Computed values

Calculations on the reaction CHCHCHC* + O* → CCHCHC* + OH* on the Rh(211) surface with r2SCAN+rVV10//rev-vdW-DF2 (remark: the same calculation in rev-vdW-DF2 missed its lab check; the slab's lower magnetic state isn't used) yield an activation barrier from the separately adsorbed reactants of 1.15 eV. With r2SCAN+rVV10//rev-vdW-DF2, we obtain for the reaction Ru(EtCp)(dmpd)* + O* → Ru(dmpd)* + cyclo[C(CH2CH3)(O)CHCHCHCH]* on Ru(0001) (dmpd: 2,4-dimethylpentadienyl) (remark: the same calculation in rev-vdW-DF2 missed its lab check; an adsorbed state has a lower form, perhaps behind a barrier; a lower path, on which other bonds change too, may exist; a lower minimum lies just before the saddle; only an estimate, as no saddle converged) an activation barrier from the separately adsorbed reactants of 2.69 eV. Calculations on the reaction MoO₂(CH₃)Cl* + H* → MoO₂Cl* + CH₄* on the Mo(111) surface with r2SCAN+rVV10//rev-vdW-DF2 (remark: the same calculation in rev-vdW-DF2 missed its lab check) yield an activation barrier from the separately adsorbed reactants of 1.01 eV.